Simulation summary

compound & system & theory & remark & core-level F 1s binding energy (from the vacuum level of the adsorbate-free surface, calibrated to one measured line) [eV] \\
\hline
fluorinated monoclinic HfO2(-111), with 18.3 F per nm² & F atom (in a molecule with no bond to the surface; bonded to Cl; F-Cl 1.60 Å) of intact adsorbed ClF3, coverage 0.76 per nm² & PBEsol ΔSCF on r2SCAN+rVV10 geometries & its lab check passed, but had no case like this; the surface is metastable, as it has a lower form; partly dissociated, with a bond stretched by over 18%; a bond of the surface opens; less sure, as electrons probably drifted into a level that the hole pulls down & 694.27 \\